DFT results

Q: What does r2SCAN+rVV10 give for Gd3Al4Si2O4N7 (P4bm) (remark: the magnetic order is undecided)?
A: The largest atom-resolved magnetic moment is 6.92 Bohr magnetons, the volume magnetization μ_0M is 0.00 T and the energy gain of the FM state over the most stable alternative spin configuration is -1 meV per magnetic atom.

Task: estimate the r²SCAN result for K2ZnZrSeS3 (Cm).
Answer: formation energy per atom -1.48 eV/atom